Computed values

compound & space group & case & method & result & experiment \\
\hline
wurtzite GaAs & - & - & r²SCAN & computed electronic band gap 0.95 eV & GaAs (phase not stated): band gap = 1.42 eV (crystalline material) \\
C4 Hf1 Ta2 W1 & R3m & -2% (0001) biaxial strain & GGA-PBEsol & N(E) within ~0.4 eV of EF 0.299 states/eV per atom; energy difference ΔE with respect to the unstrained lattice 18.60 meV per atom; ⟨σ∥⟩ (tension positive) -13.64 GPa & - \\